At the PBEsol level, Si$_{6}$C$_{5}$Ge in Cm, no. 8 (uniaxially strained by +0.8% along [001]) shows a first-shell C bond distance (max.) of 2.016 Å and a strain averaged over the two transverse directions of -0.221 %.

At the r²SCAN level, Al$_{2}$TaBiO$_{8}$ in P2, no. 3 (remark: doubtful) shows a directionally averaged hole effective mass (harmonic mean) of 2.174 mₑ.

At the r2SCAN+D3(BJ) level, In$_{3}$GaSe$_{3}$S in P3m1, no. 156 shows a length of lattice vector a of 3.912 Å, a cell parameter along the c axis of 16.55 Å, a volumetric mass density of 5.170 g/cm3, an average nearest-neighbor distance ⟨d$_{NN}$⟩ of 2.569 Å, a shortest In–X distance (X in the first shell) of 2.534 Å and a first-shell In bond distance (max.) of 2.786 Å.

According to SevenNet-l3i5 (machine-learned potential), ZnSiN2 in P3m1 has a K$_{0}$ of 180 GPa.

At the LAK level, Hf$_{4}$GaN$_{3}$ in P6$_{3}$/mmc, no. 194 shows a theoretical band gap of 0.0 eV.

At the PBE level, SrLi4CTe in R3m (at 9 GPa) shows a cell volume per atom of 15 Å3/atom.

At the HSEsol level, CuInSe2 in P-4m2 (at 0.5 GPa) shows a theoretical E$_{g}$^dir of 0.614 eV. Measurements on CuInSe2 (I-42d) at ambient pressure find a band gap of 1.0 eV.

At the PET-OMat-S+D3(BJ) (machine-learned potential) level, stannite-type Cu$_{2}$ZnSnSe$_{4}$ (+0.75% (100) biaxial strain) shows an elastic strain energy of 0.466 meV/atom and a half-trace of the in-plane stress tensor (compression negative) of 0.444 GPa.

At the HSE06 level, Nb3VC2 in P3m1 (+3% shear strain between [1-100] and [11-20]) shows a theoretical band gap of 0.0 eV.

At the PET-OMAD-S (machine-learned potential) level, SiSn in Imm2, no. 44 shows a cell volume per atom of 28 Å3/atom.

According to PBEsol, GaSn$_{2}$ in Fm$\bar{3}$m, no. 225 has a volumetric mass density of 6.510 g/cm3, an average nearest-neighbor distance ⟨d$_{NN}$⟩ of 2.941 Å, a length of lattice vector a of 6.793 Å and a mean bond length between the Ga site and its 8 nearest neighbours of 2.941 Å.

At the GFN1-xTB (tight binding) level, hcp Cu in P63/mmc (+3% uniaxial strain along [11-20], other dimensions held) shows an elastic strain energy of 3.791 meV/atom and a uniaxial stress σ (positive in tension) of 2.595 GPa.

According to PBE, BaPbTiSnO$_{6}$ in P4$_{2}$/mmc, no. 131 (uniaxially strained by -2.4% along [001]) has a length of lattice vector a of 5.799 Å, a cell parameter along the c axis of 7.953 Å, a volumetric mass density of 7.539 g/cm3, an average nearest-neighbor distance ⟨d$_{NN}$⟩ of 2.156 Å, a shortest Ti–X distance (X in the first shell) of 1.934 Å and a first-shell Ti bond distance (max.) of 2.001 Å.

According to PET-OMat-S (machine-learned potential), Ga$_{4}$PAs$_{2}$Sb in P1, no. 1 (60% unlike-species pairs, P1 ordering) has an E$_{f}$ of -0.3 eV atom⁻¹.

According to PET-OMAD-S (machine-learned potential), PdCd3 in Pm-3m (+1.5% uniaxial strain along [001]) has a cell volume per atom of 18 Å3/atom.

According to PBE, ZrNb$_{2}$TaSi$_{8}$ in C222, no. 21 (+1.2% (001) biaxial strain) has a near-Fermi-level density of states (DOS, window half-width ≈ 0.4 eV) of 0.317 states/eV per atom, an elastic strain energy of 5.564 meV/atom and a half-trace of the in-plane stress tensor (compression negative) of 4.959 GPa.